wurtzite GaN (P63mc), F_{i}–Mg_{Ga} complex, charge -1, spin 1/2, about Cs symmetry, nucleus: N with 3 Ga at 1.89 to 1.95 Å, with the most spin
functional: DD-PBE0 on HSE06 geometries
a_iso(¹⁴N): 29.7 MHz
dipolar hyperfine coupling T of ¹⁴N (A∥ = A_iso + 2T): 38.0 MHz
quadrupolar coupling constant C_Q for nitrogen-14: 3.91 MHz
N↑ − N↓ in the atom's Voronoi cell: 0.783 electrons

h-BN (P63/mmc), Al on B's site next to B on N's site, at the measured lattice, charge +1, spin 1/2, about Cs symmetry, nucleus: N with 3 B at 1.51 Å and 1 Al at 1.99 Å, 3.87 Å from the atom with the most spin
functional: r²SCAN on HSE06 geometries
remark: in a test radical the isotropic part was over 25% off the all-electron value
a_iso(¹⁴N): 3.32 MHz
dipolar hyperfine coupling T of ¹⁴N (A∥ = A_iso + 2T): 0.72 MHz

2H-AlN, Y_{Al}–C_{N} complex, charge 0, spin 1/2, about C3v symmetry, nucleus: N with 4 Al at 1.92 to 1.95 Å and 1 Y at 2.98 Å, 5.2 Å from the atom with the most spin
functional: PBEsol on HSE06 geometries
a_iso(¹⁴N): 0.70 MHz
dipolar hyperfine coupling T of ¹⁴N (A∥ = A_iso + 2T): 0.41 MHz
quadrupolar coupling constant C_Q for nitrogen-14: 0.39 MHz
N↑ − N↓ in the atom's Voronoi cell: 0.008 electrons

sapphire (Al2O3), N_{O}–Hf_{Al} complex, charge +1, spin 1/2, about C1 symmetry, nucleus: N with 3 Al at 1.91 to 2.06 Å and 1 Hf at 2.16 Å, part of the defect and with the most spin
functional: DFT-HSE06
a_iso(¹⁴N): 22.2 MHz
dipolar hyperfine coupling T of ¹⁴N (A∥ = A_iso + 2T): 37.8 MHz
quadrupolar coupling constant C_Q for nitrogen-14: 5.99 MHz
asymmetry parameter of the electric-field-gradient (EFG) tensor: 0.12
N↑ − N↓ in the atom's Voronoi cell: 0.816 electrons
l = 0 projected spin population in the atom's PAW sphere: 0.018 electrons

beta-Si3N4 (P63/m), Hf_{Si}–Hf_{Si} complex, charge -1, spin 1/2, about C1 symmetry, nucleus: N with 2 Si at 1.67 to 1.68 Å and 1 Hf at 2.02 Å, 2.02 Å from the atom with the most spin
functional: DD-PBE0 on HSE06 geometries
a_iso(¹⁴N): 8.21 MHz
dipolar hyperfine coupling T of ¹⁴N (A∥ = A_iso + 2T): 1.90 MHz
quadrupolar coupling constant C_Q for nitrogen-14: 1.45 MHz
N↑ − N↓ in the atom's Voronoi cell: 0.058 electrons

Si2N2O (Cmc21), O_{N}–N_{O} complex, charge -1, spin 1/2, about C1 symmetry, nucleus: N with 3 Si at 1.72 to 1.75 Å, 1.75 Å from the atom with the most spin, the lower in isotropic coupling's size of 2 such
functional: DFT-HSE06
remark: this charge is never the stable one
a_iso(¹⁴N): 24.5 MHz
dipolar hyperfine coupling T of ¹⁴N (A∥ = A_iso + 2T): 2.81 MHz
quadrupolar coupling constant C_Q for nitrogen-14: -2.15 MHz
asymmetry parameter of the electric-field-gradient (EFG) tensor: 0.20
N↑ − N↓ in the atom's Voronoi cell: 0.059 electrons
l = 0 projected spin population in the atom's PAW sphere: 0.008 electrons

cubic Y2O3 (Ia-3), N on O's site next to N on O's site, charge +3, spin 1/2, about C1 symmetry, nucleus: N with 1 N at 1.18 Å and 3 Y at 2.42 to 2.95 Å, part of the defect and with the most spin
functional: DD-PBE0 on HSE06 geometries
a_iso(¹⁴N): 8.92 MHz
dipolar hyperfine coupling T of ¹⁴N (A∥ = A_iso + 2T): 24.1 MHz
quadrupolar coupling constant C_Q for nitrogen-14: 5.35 MHz
N↑ − N↓ in the atom's Voronoi cell: 0.436 electrons

HfZrO4 (Pc), Si_{Hf}–N_{O} complex, polar orthorhombic phase, Hf and Zr in alternate (001) planes, charge +2, spin 1/2, on the O site with 2 Hf and 2 Zr at a mean 2.19 Å, about C1 symmetry, nucleus: N with 1 O at 1.36 Å, 1 Si at 1.81 Å and 1 Zr at 2.39 Å, part of the defect and with the most spin
functional: r²SCAN on HSE06 geometries
remark: in a test radical the isotropic part was over 25% off the all-electron value
a_iso(¹⁴N): 56.4 MHz
dipolar hyperfine coupling T of ¹⁴N (A∥ = A_iso + 2T): 38.5 MHz